Calculated properties

At the ωB97X-D3(BJ) level, the transition state of the gas-phase protolysis Ru(dmpd)2 + CH3OH → Ru(CH3O)(dmpd) + Hdmpd (singlet path; Hdmpd: 2,4-dimethyl-1,3-pentadiene, dmpd: 2,4-dimethylpentadienyl) shows a distance between the H and C atoms of the bond being made of 1.32 Å and a Mayer bond order of the forming H-C bond of 0.60.

According to ωB97X-D3(BJ), the reactant complex of the gas-phase protolysis TaH3Cp2 + CH3SH → TaH3(CH3S)Cp + CpH (singlet) has a H–C separation for the bond created by the reaction of 2.91 Å and a Mayer bond order of the new H–C bond made by the reaction of 0.00.